DFT results

r²SCAN+U predicts that Mn2O3 (Pa-3) has a calculated E_gap of 0.00 eV. In experiments on Mn2O3 (ζ, perovskite, P-1), the band gap is 0.45 eV (direct). r2SCAN predicts that Zr2VSi (I4/mmm, #139) has a density of 5.36 g/cm^3, a formation energy ΔEcp relative to the most competing phases of 310 meV/atom, a cohesive energy Ec of 5.49 eV atom⁻¹ and a Fermi-level density of states of 0.58 per eV per atom. r²SCAN+rVV10 gives Cu6InP3 (Pmm2, #25) a formation energy ΔEcp relative to the most competing phases of 33 meV/atom and a cohesive energy Ec of 3.92 eV atom⁻¹. r2SCAN gives BaTi2PdAs4 (Pbcm) a formation energy ΔEcp relative to the most competing phases of 66 meV/atom and a Fermi-level density of states of 0.40 per eV per atom. r²SCAN+rVV10 predicts that Mg5CrAs4 (P21/c, #14) has a net magnetic moment μ of 0.40 μ_B/atom. r²SCAN+rVV10 gives CuSc2TeO6 (P-1, #2) a formation energy from the elements of -2.40 eV atom⁻¹. PBEsol gives ErCrCoSi2 (P4/nmm, #129) (remark: 4f moments left out) a net magnetic moment μ of 0.00 μ_B/atom. r2SCAN predicts that Fe10AlB3 (Fm-3m, #225) has a formation energy from the elements of -0.12 eV atom⁻¹. r2SCAN gives MnFeGa2 (Pmmn, #59) a net magnetic moment μ of 0.00 μ_B/atom. r2SCAN predicts that YNi2C2 (Pm, #6) has a formation energy from the elements of -0.32 eV atom⁻¹. r2SCAN gives Mn3Zn2Ge5 (Cmcm) a density of 6.32 g/cm^3, a formation energy ΔEcp relative to the most competing phases of 52 meV/atom, a cohesive energy Ec of 3.25 eV atom⁻¹ and a Fermi-level density of states of 0.29 per eV per atom. r2SCAN predicts that Ca2RuIn (R3m, #160) has a largest local moment of 0.05 μ_B, a magnetic polarization J of 0.00 T and an absolute spin polarisation at the Fermi level of 1 %. r2SCAN gives CoPdCu6 (Fm-3m, #225) an average volume per atom of 12.0 Å³ per atom. r²SCAN+rVV10 predicts that zinc-blende CdSe has a modulus of rigidity (G) of 14 GPa and an E of 40 GPa. Measurements on CdSe (F-43m) find a Young's modulus of 53 GPa (film, on GaSb (211)B substrate, nanoindentation). Measurements on CdSe (P63mc) find a shear modulus of 15 GPa (polycrystal, 298 K). r2SCAN predicts that MoTe (C2/m, #12) has an average volume per atom of 28.0 Å³ per atom. r²SCANh predicts that MgBeB4C4 (Cm) has a net magnetic moment μ of 0.00 μ_B/atom.